r2SCAN with spin–orbit coupling run on CuYOS [P4/nmm] finished: intrinsic a-axis thermopower at 900 K = -651 μV/K, thermoelectric power of the undoped crystal parallel to the c axis at 900 K = -890 μV/K
r2SCAN with spin–orbit coupling run on Sn3Rh9Y3Si2 [P-62m] (remark: The undoped crystal's own electrons and holes change the coefficient by 10 μV/K or more up to 10²¹ per cm³ at 300 K, up to 10²¹ at 600 K and up to 10²¹ at 900 K, and the second set's often at heavier doping and lower temperature too. Those values, of which some even have their sign reversed, hang on the overlap, and on giving electrons and holes the same relaxation time. HSE06 gives these bands no gap) finished: intrinsic a-axis thermopower at 300 K = -9 μV/K, intrinsic a-axis thermopower at 600 K = -15 μV/K
r2SCAN with spin–orbit coupling run on Bi3SbSe6 [P2_1/m] (remark: The undoped crystal's own electrons and holes change the coefficient by 10 μV/K or more up to 10¹⁸ per cm³ at 600 K and up to 10¹⁹ at 900 K, and the second set's often at heavier doping and lower temperature too. Those values, of which some even have their sign reversed, hang on the gap, and on giving electrons and holes the same relaxation time. r2SCAN usually makes a gap too narrow. HSE06 gives these bands a gap of 0.86 eV) finished: intrinsic S(300 K) along the σ_max axis = -694 μV/K, intrinsic Seebeck coefficient along the second most conductive axis at 300 K = -574 μV/K
r2SCAN with spin–orbit coupling run on V2Ba3Se8 [R-3m] (remark: The undoped crystal's own electrons and holes change the coefficient by 10 μV/K or more up to 10¹⁸ per cm³ at 900 K, and the second set's often at heavier doping and lower temperature too. Those values hang on the gap, and on giving electrons and holes the same relaxation time. r2SCAN usually makes a gap too narrow. HSE06 gives these bands a gap of 1.50 eV) finished: thermoelectric power of the undoped crystal parallel to the c axis at 600 K = -366 μV/K, thermoelectric power of the undoped crystal parallel to the c axis at 900 K = 133 μV/K